| crystal | case | method | remark | result |
|---|---|---|---|---|
| monolayer HfS2 on a polar monolayer of CuInP2Se6 | √3×√3 on 1×1 cells, rotated by 30°, the polar layer strained to fit, the polar layer's dipole away from HfS2, which lies on its side without the Cu | rev-vdW-DF2 | not checked against measurements | VB offset (positive when the HfS2 edge lies above the polar layer's) -0.792 eV; top of the HfS2 valence band referred to the vacuum level under the polar layer -6.107 eV; E_CBM(HfS2) − E_CBM(polar layer) -0.603 eV; EC of HfS2 relative to E_vac on the polar-layer side of the stack -4.924 eV |
| monolayer boron phosphide on a polar monolayer of α-In2Se3-type Ga2S3 | 2×2 on √3×√3 cells, rotated by 30°, the polar layer strained to fit, the polar layer's dipole towards boron phosphide, which lies on its fourfold side | optB86b-vdW | not checked against measurements | valence band offset (boron phosphide's edge minus the polar layer's) 0.370 eV; valence band edge of boron phosphide relative to the vacuum below the polar layer -6.705 eV; conduction band offset (boron phosphide's edge minus the polar layer's) -0.174 eV; conduction band edge of boron phosphide relative to the vacuum below the polar layer -5.788 eV |
| monolayer PtSe2 on a polar monolayer of α-In2Se3-type Al2Se3 | 1×1 on 1×1 cells, the polar layer strained to fit, the polar layer's dipole towards PtSe2, which lies on its fourfold side | HSE06 on r²SCAN+rVV10 geometries | not checked against measurements | VB offset (positive when the PtSe2 edge lies above the polar layer's) -1.017 eV; top of the PtSe2 valence band referred to the vacuum level under the polar layer -7.977 eV; EC of PtSe2 relative to E_vac on the polar-layer side of the stack -6.022 eV |